DFT results

formula & functional & result \\
\hline
cubic CoSi$_{2}$(111) deposited on monoclinic HfO$_{2}$(10$\bar{1}$) & r²SCAN+rVV10 & shortest nearest-neighbour distance across the interface 1.69 Å; interfacial dipole energy 1.52 eV \\
tetragonal TiAlN$_{2}$(001) [rock salt (100)] deposited on tetragonal GeO$_{2}$(100) & r²SCAN+rVV10 & shortest nearest-neighbour distance across the interface 1.71 Å; interfacial dipole energy -4.27 eV \\
α-Ta(111) deposited on α-GaGeTe(0001) & r²SCAN+rVV10 & shortest nearest-neighbour distance across the interface 2.75 Å; interfacial dipole energy -0.65 eV \\
trigonal Rb$_{2}$PtC$_{2}$(11$\bar{2}$0) deposited on cubic SiC$_{2}$N$_{4}$(111) & r²SCAN+rVV10 & shortest nearest-neighbour distance across the interface 2.25 Å; interfacial dipole energy -1.63 eV \\
P63/mmc Cr2AlC(0001) on P-3m1 CaMg2Sb2(0001) & r²SCAN+rVV10 & shortest nearest-neighbour distance across the interface 2.62 Å; interfacial dipole energy 1.89 eV \\
α-V$_{3}$S(110) deposited on chalcopyrite AgInTe$_{2}$(001) & r²SCAN+rVV10 & shortest nearest-neighbour distance across the interface 2.62 Å; interfacial dipole energy -1.13 eV \\
Pm-3m ScAl3(110) on I-42d CuGaTe2(110) & r²SCAN+rVV10 & shortest nearest-neighbour distance across the interface 2.43 Å; interfacial dipole energy -0.87 eV \\
C2/m Ni3Sn4(001) on Ia-3 Mg3P2(100) & r²SCAN+rVV10 & shortest nearest-neighbour distance across the interface 2.21 Å; interfacial dipole energy 0.29 eV \\
Pnma Ni2Si(101) on P63/mmc BN(0001) & r²SCAN+rVV10 & shortest nearest-neighbour distance across the interface 2.31 Å; interfacial dipole energy 1.34 eV \\
D022 NbGa$_{3}$(001) deposited on orthorhombic Zn$_{2}$SnO$_{4}$(001) [spinel (100)] & r²SCAN+rVV10 & shortest nearest-neighbour distance across the interface 1.92 Å; interfacial dipole energy 0.00 eV \\
CsCl-type TbZn(110) deposited on cubic SrF$_{2}$(111) & r²SCAN+rVV10 & shortest nearest-neighbour distance across the interface 2.25 Å; interfacial dipole energy 0.99 eV \\
hexagonal Hf(10$\bar{1}$1) deposited on cubic ZnSe(110) & r²SCAN+rVV10 & shortest nearest-neighbour distance across the interface 2.69 Å; interfacial dipole energy -0.01 eV \\
hexagonal Hf$_{5}$Si$_{3}$(10$\bar{1}$1) deposited on trigonal HfS$_{2}$(0001) & r²SCAN+rVV10 & shortest nearest-neighbour distance across the interface 2.46 Å; interfacial dipole energy -1.50 eV \\
monoclinic MoO$_{2}$(10$\bar{1}$) deposited on HfO$_{2}$(011) [Pbca] & r²SCAN+rVV10 & shortest nearest-neighbour distance across the interface 1.87 Å; interfacial dipole energy 1.60 eV \\
P6/mmm YGa2(10-11) on Pnna BiNbO4(010) & r²SCAN+rVV10 & shortest nearest-neighbour distance across the interface 2.14 Å; interfacial dipole energy 1.12 eV \\
TaN(10$\bar{1}$0) [P$\bar{6}$m2] deposited on orthorhombic CsPbBr$_{3}$(010) & r²SCAN+rVV10 & shortest nearest-neighbour distance across the interface 3.23 Å; interfacial dipole energy -0.20 eV \\
Fm-3m ScSe(100) on I-42m Cu2CdGeSe4(001) & r²SCAN+rVV10 & shortest nearest-neighbour distance across the interface 2.52 Å; interfacial dipole energy -1.62 eV \\
rhombohedral LaAlO$_{3}$(01$\bar{1}$2) deposited on cubic CaO(100) & r²SCAN+rVV10 & shortest nearest-neighbour distance across the interface 2.29 Å \\
rhombohedral Y$_{2}$C(0001) deposited on trigonal SrSb$_{2}$O$_{6}$(11$\bar{2}$0) & r²SCAN+rVV10 & shortest nearest-neighbour distance across the interface 2.17 Å; interfacial dipole energy -0.21 eV \\
NaCl-type LaBi(100) deposited on orthorhombic Mg$_{2}$SiO$_{4}$(100) & r²SCAN+rVV10 & shortest nearest-neighbour distance across the interface 2.58 Å; interfacial dipole energy 1.41 eV \\
antifluorite Rh$_{2}$P(111) deposited on InSe(0001) [P$\bar{6}$m2] & r²SCAN+rVV10 & shortest nearest-neighbour distance across the interface 2.47 Å; interfacial dipole energy 0.20 eV \\
Fm-3m TiN(100) on I-42d ZnGeP2(110) & r²SCAN+rVV10 & shortest nearest-neighbour distance across the interface 2.62 Å; interfacial dipole energy -2.40 eV \\
D03 LaMg$_{3}$(111) deposited on rhombohedral ZrCl$_{2}$(0001) & r²SCAN+rVV10 & shortest nearest-neighbour distance across the interface 2.94 Å; interfacial dipole energy -1.10 eV \\
orthorhombic CaAg(010) deposited on trigonal La$_{2}$O$_{2}$S(0001) & r²SCAN+rVV10 & shortest nearest-neighbour distance across the interface 2.34 Å; interfacial dipole energy 0.77 eV \\